Task: estimate the r2SCAN result for an O atom (bonded to 1 In, 1 Ga and 1 Zn at 1.82 to 2.05 Å) in amorphous InGaZnO4 (cooled at 3 K/ps) (defect-free, quenched sample 7) (remark: such values missed their lab check; a learned potential made the glass).
Answer: ¹⁷O C_Q 4.76 MHz and EFG asymmetry parameter η 0.42